Calculated properties

compound & space group & system & theory & remark & direction-averaged optical dielectric constant & zero-frequency electronic refractive index (directional average) \\
\hline
RbGaGeBr2Cl4 & C2 & - & PBEsol & - & 3.398 & 1.843 \\
As$_2$Ba$_4$BrH & R$\bar{3}$m & -1.5% biaxial strain parallel to (0001) & SOGGA & doubtful & 6.855 & 2.618 \\